Computed values

[band alignment in DD-RSH-CAM (as a correction to r²SCAN)] BeSr₂Si₂O₇ in P-42₁m, no. 113, (201) surface, against: Si (remark: about 1.1 eV less on a face of like energy): barrier for holes from silicon by DD-RSH-CAM = 4.10 eV